HSE06 at r²SCAN's lattice run on beta-Si3N4, P substitutional on Si next to a Ge substitutional on Si, q = +1, point group C1 finished: average distance between the defect P atom and 4 neighboring N atoms = 1.655 Å